Simulation summary

Task: estimate the DFT-PBEsol result for As2O2S [C2/c].
Answer: ΔEf -0.73 eV atom⁻¹

Task: estimate the PET-MAD-S 1.6 (machine-learned potential) result for Cs2SI4 [I4/mmm].
Answer: ΔEf -1.08 eV atom⁻¹

Q: What does DFT-PBEsol give for GaB₂P₂Sb [P3m1]?
A: The ΔEf is 0.05 eV atom⁻¹.

Task: estimate the DFT (LDA) result for tetragonal LaVO₄ [I4₁/amd].
Answer: ΔEf -3.34 eV atom⁻¹

Q: What does DFT-HSE06 give for ordered LuZnAl₂Si₀.₅Ge₀.₅ [Amm2]?
A: The ΔEf is -0.28 eV atom⁻¹.

Task: estimate the r2SCAN+D4 result for BeCd₂ZnTe₄ [R3m] (remark: doubtful: it includes the strain energy of another functional's geometry).
Answer: ΔEf -0.46 eV atom⁻¹

Task: estimate the DFT-r2SCAN result for Sr₃La₄O₉ [R3].
Answer: ΔEf -3.31 eV atom⁻¹

Task: estimate the rMS-RPBEl result for ordered YCuGe₀.₅Sn₀.₅ [P3m1].
Answer: ΔEf -0.68 eV atom⁻¹

Q: What does r2SCAN+D3(BJ) give for La₃LuAg₄O₄ [I4mm]?
A: The ΔEf is -2.12 eV atom⁻¹.

Task: estimate the DFT (LDA) result for ordered PbS₀.₇₅Se₀.₂₅ [R3m] (remark: doubtful: it includes the strain energy of another functional's geometry).
Answer: ΔEf -0.50 eV atom⁻¹

Task: estimate the DFT-PBEsol result for ordered CsIn₀.₅Ga₀.₅Se₂ [C2].
Answer: ΔEf -0.93 eV atom⁻¹

Task: estimate the mBEEF result for CaLaRh₂ [Fm3̄m].
Answer: ΔEf -0.52 eV atom⁻¹

Task: estimate the DFT-HSE06 result for Zr₃Pt₂PdZn₃ [P6̄2m] (remark: doubtful: it includes the strain energy of another functional's geometry).
Answer: ΔEf -0.87 eV atom⁻¹

Q: What does DFT-HSE06 give for MnOs2Al3 [Cmmm]?
A: The ΔEf is -0.48 eV atom⁻¹.

Q: What does DFT-HSE06 give for Ta₂V₃Cu [R3̄m]?
A: The ΔEf is 0.01 eV atom⁻¹.

Task: estimate the MACE-MPA-0 (machine-learned potential) result for Sc₂SiGeO₇ [Cm].
Answer: ΔEf -3.02 eV atom⁻¹

Q: What does PET-OMAD-S (machine-learned potential) give for NbMo2Al9 [Fmmm]?
A: The ΔEf is -0.32 eV atom⁻¹.

Q: What does r2SCAN+rVV10 give for CdAg₂VS₄ [I4̄]?
A: The ΔEf is -0.63 eV atom⁻¹.

Q: What does DFT (LDA) give for CdSbBr [P2₁/m]?
A: The ΔEf is -0.51 eV atom⁻¹.

Q: What does DFT-r2SCAN give for ordered In₀.₅Ga₀.₅P₀.₅As₀.₅ [Pmn2₁]?
A: The ΔEf is -0.41 eV atom⁻¹.

Task: estimate the BEEF-vdW result for chalcopyrite AgFeSe₂ [I4̄2d].
Answer: ΔEf -0.18 eV atom⁻¹

Task: estimate the DFT-r2SCAN result for NaLuO₂ [P6₃/mmc].
Answer: ΔEf -3.04 eV atom⁻¹

Q: What does DFT-HSE06 give for Ag2HgGeS2TeSe [P1]?
A: The ΔEf is -0.27 eV atom⁻¹.

Task: estimate the PET-MAD-S 1.6 (machine-learned potential) result for W₅Mo [P4/mmm].
Answer: ΔEf 0.00 eV atom⁻¹